aqueous half-reaction [MoF5(OH)]⁻ + H⁺ + e⁻ ⇌ [MoF5(H2O)]⁻ | ωB97M-V/C-PCM//B3LYP-D4 with no outer waters (remark: the same calculation in ωB97M-V/SMD missed its lab check) | standard-state reduction potential referenced to SHE: 0.56 V
aqueous half-reaction [RuF(OH)4(H2O)]⁻ + e⁻ ⇌ [RuF(OH)4(H2O)]²⁻ | PBE0-D3(BJ)/SMD//B3LYP-D4 with no outer waters and a literature proton hydration energy (remark: the same calculation in ωB97M-V/SMD missed its lab check; the method's mean absolute error on like measurements is 0.38 V) | standard-state reduction potential referenced to SHE: -0.71 V
the aqueous half-reaction [Fe(NH3)2(H2O)4]³⁺ + e⁻ ⇌ [Fe(NH3)2(H2O)4]²⁺ | ωB97M-V/SMD//B3LYP-D4 with no outer waters and a literature proton hydration energy (remark: this method missed its lab check; the method's mean absolute error on like measurements is 0.49 V) | standard-state reduction potential referenced to SHE: 1.66 V
the aqueous half-reaction [As(HPO4)(OH)4]⁻ + 2 H⁺ + 2 e⁻ ⇌ [As(HPO4)(OH)2]⁻ + 2 H2O, ligand, in any protonation state: phosphate | DLPNO-CCSD(T)/CBS//B3LYP-D4 plus ωB97M-V/SMD solvation with no outer waters (remark: the same calculation in ωB97M-V/SMD missed its lab check; the method's mean absolute error on like measurements is 0.29 V) | standard-state reduction potential referenced to SHE: 0.82 V
aqueous half-reaction [PtCl3(OH)3]²⁻ + 2 H⁺ + 2 e⁻ ⇌ [PtCl3(OH)]²⁻ + 2 H2O | LC-ωPBE-D3(BJ)/SMD//B3LYP-D4 with no outer waters (remark: the same calculation in ωB97M-V/SMD missed its lab check; the method's mean absolute error on like measurements is 0.44 V) | standard-state reduction potential referenced to SHE: 1.15 V
aqueous half-reaction [MoO2Cl(OH)2]²⁻ + H2O + H⁺ + e⁻ ⇌ [MoCl(OH)5]²⁻ | ωB97M-V/C-PCM//B3LYP-D4 with no outer waters (remark: the same calculation in ωB97M-V/SMD missed its lab check) | standard-state reduction potential referenced to SHE: -0.26 V
aqueous half-reaction [VO(OH)(H2O)4]²⁺ + e⁻ ⇌ [VO(OH)(H2O)4]⁺ | ωB97M-V/SMD//B3LYP-D4 with no outer waters and a literature proton hydration energy (remark: this method missed its lab check; the method's mean absolute error on like measurements is 0.49 V) | standard-state reduction potential referenced to SHE: 1.91 V
aqueous half-reaction [Ir(NH3)2(H2O)4]⁴⁺ + e⁻ ⇌ [Ir(NH3)2(H2O)4]³⁺ | LC-ωPBE-D3(BJ)/SMD//B3LYP-D4 with no outer waters and a literature proton hydration energy (remark: the same calculation in ωB97M-V/SMD missed its lab check; the method's mean absolute error on like measurements is 0.44 V) | standard-state reduction potential referenced to SHE: 2.98 V